First-principles data

Crystal & Symmetry & Method & Shear modulus [GPa] & Young's modulus [GPa] \\
\hline
BiMg$_{2}$O$_{2}$(PO$_{4}$) & Cmcm & r2SCAN+rVV10 & 50 & 128 \\
Fe2Ni5Ga & Fmmm & r2SCAN & 84 & 220 \\
Fe2B2O5 & P-1 & r2SCAN+U & 42 & 115 \\
Hf4ZrC4 & Cm & r2SCAN & 152 & 363 \\
NaGdTiO$_{4}$ & Pbcm & r2SCAN+U & 53 & 138 \\
Al$_{2}$TeS$_{2}$ & I4$_{1}$md & r2SCAN+rVV10 & 24 & 58 \\
Sc$_{2}$Mn$_{12}$Si$_{7}$ & P-6 & r2SCAN & 67 & 161 \\
LaMg$_{3}$Ag$_{2}$ & P6/mmm & r2SCAN+rVV10 & 24 & 62 \\
AgMg2InS4 & I-42m & r2SCAN+rVV10 & 17 & 46 \\
ScAlCO & P6$_{3}$mc & r2SCAN+rVV10 & 128 & 314 \\
Pr$_{2}$PtZn & Fm-3m & r2SCAN & 24 & 65 \\
CaLaPt & P4/mmm & r2SCAN & 21 & 55 \\
CaPd$_{3}$Au$_{2}$ & P6/mmm & r2SCAN & 46 & 123 \\
Sc$_{6}$GaSi$_{2}$ & P-62m & r2SCAN & 54 & 133 \\
HfGeSe & P4/nmm & PBEsol & 81 & 198 \\
Zr$_{4}$Co$_{7}$Ga$_{6}$ & Im-3m & r2SCAN & 75 & 191 \\
La$_{5}$Ge$_{3}$N & I4/mcm & r2SCAN+rVV10 & 35 & 83 \\
LaSnO & P4/nmm & PBEsol & 30 & 78 \\
GeSi$_{2}$Se$_{6}$ & C2/c & r2SCAN+rVV10 & 18 & 43 \\
Y$_{7}$RhPd$_{40}$Sn$_{8}$ & I4/mmm & r2SCAN & 49 & 131 \\
ilmenite-type TiSnO$_{3}$ & - & r2SCAN+rVV10 & 30 & 73 \\
Ba$_{2}$ZnP$_{2}$ & Ibam & r2SCAN+rVV10 & 23 & 59 \\
Ca$_{2}$Mo$_{3}$O$_{8}$ & P-1 & r2SCAN+U & 48 & 129 \\
Zr2GeAsTe2 & P-4m2 & r2SCAN+D4 & 32 & 78 \\